La3TiAl2O9 (space group P4/mmm), -1% uniaxial strain along [110] | PET-OMat-S (machine-learned potential) | volume: 11.5 Å3/atom